Calculated properties

[r2SCAN] palladium antimonide Pd₅Sb in Cmmm: Pd 4d PDOS per atom integrated over occupied states = 9.4, occupied Pd 4d band center relative to the Fermi level = -2.67 eV, Sb 5s PDOS per atom integrated over occupied states = 1.6, occupied Sb 5s band center relative to the Fermi level = -10.14 eV, Sb 5p PDOS per atom integrated over occupied states = 3.0, occupied Sb 5p band center relative to the Fermi level = -4.92 eV
[r²SCAN+rVV10] BaPb5S6 in C2/m: Ba 5p PDOS per atom integrated over occupied states = 6.0, VBM-referenced center of mass of the occupied Ba 5p partial DOS = -12.41 eV, Pb 6s PDOS per atom integrated over occupied states = 1.9, VBM-referenced center of mass of the occupied Pb 6s partial DOS = -7.05 eV, Pb 6p PDOS per atom integrated over occupied states = 1.5, S 3p PDOS per atom integrated over occupied states = 4.8